With PET-MAD-S 1.6 (machine-learned potential), we obtain for HfTi5V2N4 (No. 6) a Voigt–Reuss–Hill shear modulus of 110.7 GPa, an E_Hill of 278.1 GPa and a Poisson's ratio (Voigt–Reuss–Hill average) of 0.256.

Calculations on Ti2PtAl3 (P63/mmc) with MACE-MPA-0 (machine-learned potential) yield a Voigt–Reuss–Hill shear modulus of 67.34 GPa, an E_Hill of 170.9 GPa, an elastic tensor component C11 of 210.6 GPa, an elastic tensor component C12 of 63.09 GPa, an elastic tensor component C13 of 88.55 GPa and an elastic tensor component C33 of 211.0 GPa.

Calculations on Sc2TiAs3 (No. 139) with SevenNet-0 (machine-learned potential) yield a Voigt–Reuss–Hill shear modulus of 35.69 GPa, an E_Hill of 94.62 GPa, an elastic tensor component C11 of 138.4 GPa, an elastic tensor component C12 of 87.36 GPa, an elastic tensor component C13 of 49.12 GPa and an elastic tensor component C33 of 165.7 GPa.

Calculations on Ba6PdAg5 (No. 65) with MACE-MPA-0 (machine-learned potential) yield a Voigt–Reuss–Hill shear modulus of 10.99 GPa, an E_Hill of 28.13 GPa, a Poisson's ratio (Voigt–Reuss–Hill average) of 0.280, a longitudinal wave velocity of the polycrystalline aggregate of 2.464 km s⁻¹, a transverse sound velocity v_t of the polycrystalline aggregate of 1.362 km s⁻¹ and an elastic Debye temperature θ_D of 139.0 K.

Calculations on Co3PtAl4 (R3) with PET-OMat-S (machine-learned potential) yield a Voigt–Reuss–Hill shear modulus of 71.16 GPa, an E_Hill of 186.2 GPa, a highest Γ-point phonon frequency of the simulation cell of 394.0 cm^-1, a formation energy referenced to the P213 phases of PtAl and CoAl of 7.129 meV per atom, a Poisson's ratio (Voigt–Reuss–Hill average) of 0.308 and a longitudinal wave velocity of the polycrystalline aggregate of 5.758 km s⁻¹.

Calculations on Cu3AgIn4Te8 (No. 160) with PET-MAD-S 1.6 (machine-learned potential) yield a Voigt–Reuss–Hill shear modulus of 15.92 GPa, an E_Hill of 42.45 GPa, an elastic tensor component C11 of 71.56 GPa, an elastic tensor component C12 of 34.96 GPa, an elastic tensor component C13 of 23.46 GPa and an elastic tensor component C33 of 74.64 GPa.

With Stillinger-Weber (force field), we obtain for CdZn2SSe2 (No. 119) a Voigt–Reuss–Hill shear modulus of 34.10 GPa, an E_Hill of 88.18 GPa, an elastic tensor component C11 of 114.9 GPa, an elastic tensor component C12 of 41.40 GPa, an elastic tensor component C13 of 54.62 GPa and an elastic tensor component C33 of 107.9 GPa.

With PET-OMat-S (machine-learned potential), we obtain for Nb2MnFe2Al (Cmcm) a Voigt–Reuss–Hill shear modulus of 85.48 GPa, an E_Hill of 221.4 GPa, a highest Γ-point phonon frequency of the simulation cell of 424.0 cm^-1, a formation energy referenced to the P63/mmc phases of Nb2Mn3Al and Nb2Fe3Al of 1.184 meV per atom, a Poisson's ratio (Voigt–Reuss–Hill average) of 0.295 and a longitudinal wave velocity of the polycrystalline aggregate of 6.223 km s⁻¹.

Calculations on Ba4SrAu5 (P4/mmm) with PET-MAD-S 1.6 (machine-learned potential) yield a Voigt–Reuss–Hill shear modulus of 18.93 GPa, an E_Hill of 49.35 GPa, an elastic tensor component C11 of 68.38 GPa, an elastic tensor component C12 of 27.34 GPa, an elastic tensor component C13 of 29.41 GPa and an elastic tensor component C33 of 67.97 GPa.

Calculations on Mo2S2SeTe (No. 8) with MACE-MPA-0+D3(BJ) (machine-learned potential) yield a Voigt–Reuss–Hill shear modulus of 30.79 GPa, an E_Hill of 77.60 GPa and a Poisson's ratio (Voigt–Reuss–Hill average) of 0.260.

With SevenNet-l3i5+D3(BJ) (machine-learned potential), we obtain for Ba6TiO8 (No. 225) a Voigt–Reuss–Hill shear modulus of 41.60 GPa, an E_Hill of 105.5 GPa, an elastic tensor component C11 of 137.2 GPa, an elastic tensor component C12 of 44.72 GPa, an elastic tensor component C44 of 38.78 GPa and a highest Γ-point phonon frequency of the simulation cell of 519.0 cm^-1.

Calculations on ZnSiO3 ilmenite with rigid-ion Morse (force field) yield a Voigt–Reuss–Hill shear modulus of 80.91 GPa, an E_Hill of 213.8 GPa, an elastic tensor component C11 of 378.6 GPa, an elastic tensor component C12 of 166.1 GPa, an elastic tensor component C13 of 83.59 GPa and an elastic tensor component C33 of 376.6 GPa.

With DFT-PBEsol, we obtain for SrB2C2 (No. 140) a Voigt–Reuss–Hill shear modulus of 96.65 GPa, an E_Hill of 233.9 GPa, an elastic tensor component C11 of 384.1 GPa, an elastic tensor component C12 of 196.6 GPa and an elastic tensor component C13 of 25.36 GPa.

Calculations on Cd3Hg3S2Se4 (No. 1) with Stillinger-Weber (force field) yield a Voigt–Reuss–Hill shear modulus of 26.87 GPa, an E_Hill of 69.49 GPa, a highest Γ-point phonon frequency of the simulation cell of 352.2 cm^-1, a formation energy referenced to the Cc phases of Cd3SSe2 and Hg3SSe2 of 1.444 meV per atom, a Poisson's ratio (Voigt–Reuss–Hill average) of 0.293 and a longitudinal wave velocity of the polycrystalline aggregate of 3.679 km s⁻¹.

With PET-OMat-S (machine-learned potential), we obtain for BaIr8P4 (No. 87) a Voigt–Reuss–Hill shear modulus of 71.66 GPa, an E_Hill of 192.0 GPa, an elastic tensor component C11 of 298.5 GPa, an elastic tensor component C12 of 163.4 GPa, an elastic tensor component C13 of 155.3 GPa and an elastic tensor component C33 of 256.6 GPa.

Calculations on La4PdSeSO (P-1) with MACE-MPA-0 (machine-learned potential) yield a Voigt–Reuss–Hill shear modulus of 27.76 GPa, an E_Hill of 73.41 GPa, a highest Γ-point phonon frequency of the simulation cell of 246.3 cm^-1, a formation energy referenced to the P2/m phases of La4PdSeS2 and La4PdSeO2 of 38.93 meV per atom, a Poisson's ratio (Voigt–Reuss–Hill average) of 0.322 and a longitudinal wave velocity of the polycrystalline aggregate of 3.990 km s⁻¹.

With SevenNet-l3i5 (machine-learned potential), we obtain for L12 Fe3Al a Voigt–Reuss–Hill shear modulus of 68.05 GPa, an E_Hill of 182.3 GPa, an elastic tensor component C11 of 244.7 GPa, an elastic tensor component C12 of 161.7 GPa, an elastic tensor component C44 of 94.81 GPa and a Poisson's ratio (Voigt–Reuss–Hill average) of 0.340. Measurements on Fe3Al (DO3, Fm-3m) find a Young's modulus of 140 GPa (listed for Cr-containing Fe3Al (about 5% Cr, minor Mo, Nb, Zr, B)).

Calculations on ScAu8Ga2 (No. 2) with MACE-MPA-0 (machine-learned potential) yield a Voigt–Reuss–Hill shear modulus of 15.75 GPa, an E_Hill of 45.14 GPa, a Poisson's ratio (Voigt–Reuss–Hill average) of 0.433, a longitudinal wave velocity of the polycrystalline aggregate of 3.005 km s⁻¹, a transverse sound velocity v_t of the polycrystalline aggregate of 1.030 km s⁻¹ and an elastic Debye temperature θ_D of 133.3 K.

Calculations on In2GaTe2Se (I4mm) with SevenNet-0 (machine-learned potential) yield a Voigt–Reuss–Hill shear modulus of 10.75 GPa, an E_Hill of 28.84 GPa, an elastic tensor component C11 of 60.37 GPa, an elastic tensor component C12 of 35.86 GPa, an elastic tensor component C13 of 23.12 GPa and an elastic tensor component C33 of 26.40 GPa.

With PET-OMat-S (machine-learned potential), we obtain for BaEuH2Cl2 (Imma) a Voigt–Reuss–Hill shear modulus of 19.47 GPa, an E_Hill of 49.37 GPa, a highest Γ-point phonon frequency of the simulation cell of 914.4 cm^-1, a formation energy referenced to the P4/nmm phases of EuHCl and BaHCl of 24.66 meV per atom, a Poisson's ratio (Voigt–Reuss–Hill average) of 0.268 and a longitudinal wave velocity of the polycrystalline aggregate of 3.631 km s⁻¹.

With MEAM (force field), we obtain for Ca4Mg3 (No. 148) a Voigt–Reuss–Hill shear modulus of 16.75 GPa, an E_Hill of 42.07 GPa, an elastic tensor component C11 of 54.82 GPa, an elastic tensor component C12 of 17.86 GPa, an elastic tensor component C13 of 13.73 GPa and an elastic tensor component C33 of 58.32 GPa.

With MACE-MPA-0 (machine-learned potential), we obtain for ScNiPt3Au (No. 160) a Voigt–Reuss–Hill shear modulus of 60.45 GPa, an E_Hill of 161.7 GPa, a highest Γ-point phonon frequency of the simulation cell of 268.2 cm^-1, a Poisson's ratio (Voigt–Reuss–Hill average) of 0.337, a longitudinal wave velocity of the polycrystalline aggregate of 4.051 km s⁻¹ and a transverse sound velocity v_t of the polycrystalline aggregate of 2.008 km s⁻¹.

Calculations on Mg2Au3Ag4 (No. 12) with EAM (force field) yield a Voigt–Reuss–Hill shear modulus of 23.28 GPa, an E_Hill of 64.69 GPa, a Poisson's ratio (Voigt–Reuss–Hill average) of 0.389, a longitudinal wave velocity of the polycrystalline aggregate of 3.398 km s⁻¹, a transverse sound velocity v_t of the polycrystalline aggregate of 1.446 km s⁻¹ and an elastic Debye temperature θ_D of 186.6 K.

Calculations on Ta4Pt (No. 2) with PET-MAD-S 1.6 (machine-learned potential) yield a Voigt–Reuss–Hill shear modulus of 78.17 GPa, an E_Hill of 204.7 GPa, a Poisson's ratio (Voigt–Reuss–Hill average) of 0.310, a longitudinal wave velocity of the polycrystalline aggregate of 4.018 km s⁻¹, a transverse sound velocity v_t of the polycrystalline aggregate of 2.110 km s⁻¹ and an elastic Debye temperature θ_D of 271.2 K.

Calculations on HfZr2Ti4N7 (No. 160) with PET-MAD-S 1.6 (machine-learned potential) yield a Voigt–Reuss–Hill shear modulus of 145.2 GPa, an E_Hill of 360.2 GPa, an elastic tensor component C11 of 405.1 GPa, an elastic tensor component C12 of 119.6 GPa, an elastic tensor component C13 of 159.9 GPa and an elastic tensor component C33 of 393.1 GPa.

With SevenNet-l3i5 (machine-learned potential), we obtain for InSnSb (P3m1) a Voigt–Reuss–Hill shear modulus of 10.58 GPa, an E_Hill of 28.35 GPa, an elastic tensor component C11 of 45.36 GPa, an elastic tensor component C12 of 20.42 GPa, an elastic tensor component C13 of 24.85 GPa and an elastic tensor component C33 of 35.03 GPa.

With DFT-PBEsol, we obtain for RbGaBr6 (P1) a Voigt–Reuss–Hill shear modulus of 2.36 GPa, an E_Hill of 6.18 GPa and a Poisson's ratio (Voigt–Reuss–Hill average) of 0.309.

Calculations on PbCdSn2Se3S (No. 8) with DFT-PBEsol yield a Voigt–Reuss–Hill shear modulus of 23.73 GPa, an E_Hill of 62.50 GPa, a highest Γ-point phonon frequency of the simulation cell of 193.5 cm^-1, a Poisson's ratio (Voigt–Reuss–Hill average) of 0.317, a longitudinal wave velocity of the polycrystalline aggregate of 3.616 km s⁻¹ and a transverse sound velocity v_t of the polycrystalline aggregate of 1.872 km s⁻¹.

Calculations on Cs5AuAs2 (No. 166) with PET-OMat-S (machine-learned potential) yield a Voigt–Reuss–Hill shear modulus of 5.31 GPa, an E_Hill of 14.14 GPa, an elastic tensor component C11 of 23.11 GPa, an elastic tensor component C12 of 14.18 GPa, an elastic tensor component C13 of 4.85 GPa and an elastic tensor component C33 of 32.16 GPa.

Calculations on SrAgBiSe3 (P21/m) with PET-MAD-S 1.6 (machine-learned potential) yield a Voigt–Reuss–Hill shear modulus of 19.58 GPa, an E_Hill of 50.50 GPa, a Poisson's ratio (Voigt–Reuss–Hill average) of 0.289, a longitudinal wave velocity of the polycrystalline aggregate of 3.206 km s⁻¹, a transverse sound velocity v_t of the polycrystalline aggregate of 1.746 km s⁻¹ and an elastic Debye temperature θ_D of 191.8 K.

Calculations on Sc8Ag3AuHg2Al2 (Cm) with PET-MAD-S 1.6 (machine-learned potential) yield a Voigt–Reuss–Hill shear modulus of 38.17 GPa, an E_Hill of 99.17 GPa, a highest Γ-point phonon frequency of the simulation cell of 280.7 cm^-1, a formation energy referenced to the R-3m phases of Sc4Ag2HgAl and Sc4Au2HgAl of -0.955 meV per atom, a Poisson's ratio (Voigt–Reuss–Hill average) of 0.299 and a longitudinal wave velocity of the polycrystalline aggregate of 4.411 km s⁻¹.

Calculations on Sr2Ca2Pt2Pd (No. 160) with PET-OMat-S (machine-learned potential) yield a Voigt–Reuss–Hill shear modulus of 18.35 GPa, an E_Hill of 48.48 GPa, a highest Γ-point phonon frequency of the simulation cell of 175.6 cm^-1, a formation energy referenced to the R-3m phases of Ca4Pt2Pd and Sr4Pt2Pd of 20.13 meV per atom, a Poisson's ratio (Voigt–Reuss–Hill average) of 0.321 and a longitudinal wave velocity of the polycrystalline aggregate of 3.234 km s⁻¹.